DFT results

r²SCAN shifted to the HSE06 gap run on B8Ba4O19Te [Cc] finished: RI at 589 nm (close to the ab-plane normal) = 1.74, refractive index along the b axis at 589 nm = 1.77, index of refraction at 4° to the a-axis for a wavelength of 589 nm = 1.78
r²SCAN shifted to the HSE06 gap run on EuSO4 (europium(II) sulfate) [Pnma] finished: refractive index n_a at 589 nm = 1.74, refractive index along the b axis at 589 nm = 1.72, n (E ∥ c, λ = 589 nm) = 1.72; vs measured: refractive index 1.666 (BaSO4 type, single crystal, at 589 nm, least principal value)
r²SCAN+rVV10 shifted to the HSE06 gap run on BrSV [P21/m] finished: RI at 589 nm (close to the ab-plane normal) = 2.42, refractive index along the b axis at 589 nm = 3.18, index of refraction at 3° to the a-axis for a wavelength of 589 nm = 3.85
r²SCAN+rVV10 shifted to the HSE06 gap run on Br8In2RbTl [I-4] finished: ordinary refractive index at 589 nm = 1.94, n (E ∥ c, λ = 589 nm) = 1.93
r²SCAN shifted to the HSE06 gap run on AgAs2NaO6 [C2/c] finished: refractive index at 589 nm at 6° to the c axis = 1.78, refractive index along the b axis at 589 nm = 1.81, refractive index at 589 nm for light polarized almost perpendicular to the bc plane = 1.84
r²SCAN+rVV10 shifted to the HSE06 gap run on C11H7NO6 [P-1] finished: index of refraction at 26° to the a-axis for a wavelength of 589 nm = 1.54, refractive index for 589 nm light polarised at an angle of 13° to the b-axis = 2.04, refractive index at 589 nm at 34° to the c axis = 2.28
r²SCAN shifted to the HSE06 gap run on Ge2PoO6 [P-31m] finished: ordinary refractive index at 589 nm = 2.28, n (E ∥ c, λ = 589 nm) = 2.31
r²SCAN shifted to the HSE06 gap run on Bi6O18TeTi3 [P1] finished: refractive index for 589 nm light polarised at an angle of 47° to the b-axis = 2.40, refractive index for 589 nm light polarised at an angle of 45° to the b-axis = 2.41, index of refraction at 26° to the a-axis for a wavelength of 589 nm = 2.44
r²SCAN+rVV10 shifted to the HSE06 gap run on Ra2ThS4 [Pbam] finished: refractive index n_a at 589 nm = 2.30, refractive index along the b axis at 589 nm = 2.29, n (E ∥ c, λ = 589 nm) = 2.35
r²SCAN+U shifted to the HSE06 gap run on Ba2MnO4 [I4/mmm] finished: ordinary refractive index at 589 nm = 2.84, n (E ∥ c, λ = 589 nm) = 2.43
r²SCAN+rVV10 shifted to the HSE06 gap run on Cs4(O2)F3 [C2/c] finished: refractive index along the b axis at 589 nm = 1.56, refractive index at 589 nm at 20° to the c axis = 1.57, index of refraction at 41° to the a-axis for a wavelength of 589 nm = 1.61
r²SCAN+rVV10 shifted to the HSE06 gap run on ErLi4Te8Tm3 [R-3m] finished: ordinary refractive index at 589 nm = 3.19, n (E ∥ c, λ = 589 nm) = 2.93
r²SCAN+rVV10 shifted to the HSE06 gap run on C18H16Cl2N4O2S2 [P-1] finished: refractive index for 589 nm light polarised at an angle of 45° to the b-axis = 1.63, refractive index at 589 nm for light polarized almost perpendicular to the bc plane = 2.04, refractive index at 589 nm at 44° to the c axis = 2.15
r²SCAN shifted to the HSE06 gap run on ZnAl2S4 (zinc thioaluminate) [I-4] finished: ordinary refractive index at 589 nm = 2.26, n (E ∥ c, λ = 589 nm) = 2.25
r²SCAN shifted to the HSE06 gap + spin-orbit coupling run on Au3C6CdKN6 [P312] finished: ordinary refractive index at 589 nm = 2.03, n (E ∥ c, λ = 589 nm) = 2.04
r²SCAN shifted to the HSE06 gap + spin-orbit coupling run on F8Pb2Zr [Pnma] finished: refractive index n_a at 589 nm = 1.80, refractive index along the b axis at 589 nm = 1.82, n (E ∥ c, λ = 589 nm) = 1.81
r²SCAN shifted to the HSE06 gap run on Ga3O7SrY [Cmm2] finished: refractive index n_a at 589 nm = 1.81, refractive index along the b axis at 589 nm = 1.79, n (E ∥ c, λ = 589 nm) = 1.84
r²SCAN+rVV10 shifted to the HSE06 gap run on C6H8N2O3 [P-1] finished: refractive index for 589 nm light polarised at an angle of 36° to the b-axis = 1.47, refractive index at 589 nm at 48° to the c axis = 1.74, refractive index at 589 nm at 43° to the c axis = 1.99
r²SCAN+U shifted to the HSE06 gap run on B2BaMnO5 [P21/c] finished: refractive index at 589 nm at 34° to the c axis = 1.71, refractive index along the b axis at 589 nm = 1.73, index of refraction at 37° to the a-axis for a wavelength of 589 nm = 1.75
r²SCAN+rVV10 shifted to the HSE06 gap run on CdC2O4·3H2O [P-1] finished: refractive index for 589 nm light polarised at an angle of 44° to the b-axis = 1.58, refractive index for 589 nm light polarised at an angle of 52° to the b-axis = 1.60, refractive index at 589 nm at 28° to the c axis = 1.62
r²SCAN+rVV10 shifted to the HSE06 gap run on ordered Cs1.5K0.5MgCl4 [P-3m1] finished: ordinary refractive index at 589 nm = 1.59, n (E ∥ c, λ = 589 nm) = 1.61
r²SCAN+rVV10 shifted to the HSE06 gap run on C12H8CuIN2 [P-1] finished: index of refraction at 32° to the a-axis for a wavelength of 589 nm = 1.84, refractive index at 589 nm at 34° to the c axis = 2.31, refractive index for 589 nm light polarised at an angle of 49° to the b-axis = 2.35
r²SCAN shifted to the HSE06 gap run on CaIrO6Sr2 [P21/c] finished: index of refraction at 16° to the a-axis for a wavelength of 589 nm = 2.64, refractive index along the b axis at 589 nm = 2.69, refractive index at 589 nm at 19° to the c axis = 2.88
r²SCAN shifted to the HSE06 gap run on MnAl2Se2S2 [C2] finished: refractive index for 589 nm light polarised at an angle of 3° to the b-axis = 2.29, index of refraction at 17° to the a-axis for a wavelength of 589 nm = 2.30, refractive index at 589 nm at 60° to the c axis = 2.32
r²SCAN shifted to the HSE06 gap run on AsF8Rb2 [C2/m] finished: refractive index along the b axis at 589 nm = 1.34, index of refraction at 21° to the a-axis for a wavelength of 589 nm = 1.35, refractive index at 589 nm at 45° to the c axis = 1.48
r²SCAN shifted to the HSE06 gap run on Li6Po2Se [I4/mmm] finished: ordinary refractive index at 589 nm = 2.38, n (E ∥ c, λ = 589 nm) = 2.41
r²SCAN+U shifted to the HSE06 gap run on Cl5O2U2 [Cmmm] finished: refractive index n_a at 589 nm = 0.00, refractive index along the b axis at 589 nm = 1.54, n (E ∥ c, λ = 589 nm) = 1.92
r²SCAN+rVV10 shifted to the HSE06 gap run on C13H15ClO [P-1] finished: refractive index for 589 nm light polarised at an angle of 23° to the b-axis = 1.56, index of refraction at 33° to the a-axis for a wavelength of 589 nm = 1.79, refractive index at 589 nm at 59° to the c axis = 2.20
r²SCAN+U shifted to the HSE06 gap run on FeO8PbSe2 [C2/m] finished: refractive index at 589 nm normal to the bc plane = 1.91, refractive index along the b axis at 589 nm = 1.94, n (E ∥ c, λ = 589 nm) = 1.97
r²SCAN shifted to the HSE06 gap run on Cu2La2O5 [P42/m] finished: ordinary refractive index at 589 nm = 2.19, n (E ∥ c, λ = 589 nm) = 2.48
r²SCAN shifted to the HSE06 gap run on Ag5CuF8 [I-4] finished: ordinary refractive index at 589 nm = 1.81, n (E ∥ c, λ = 589 nm) = 1.40
r²SCAN+rVV10 shifted to the HSE06 gap run on La3PSe6 [Cmc21] finished: refractive index n_a at 589 nm = 2.96, refractive index along the b axis at 589 nm = 2.95, n (E ∥ c, λ = 589 nm) = 2.96